formula & system & functional & remark & stable charge state at the VBM of amorphous InGaZn$_{4}$O$_{7}$ [e] & defect charge state with the Fermi level at the conduction band edge of amorphous InGaZn$_{4}$O$_{7}$ [e] \\
\hline
interstitial oxygen near the interface between amorphous Al$_{2}$O$_{3}$ and the underlying amorphous InGaZn$_{4}$O$_{7}$ & d = 6.7 Å from interface 1 into the a-InGaZn$_{4}$O$_{7}$, bonded to 2 O (charge +2), bonded to 1 Ga, 1 In and 2 Zn (charge -2) & HSE06 hybrid DFT & one site in one model; shallow levels aren't counted & 2 & -2 \\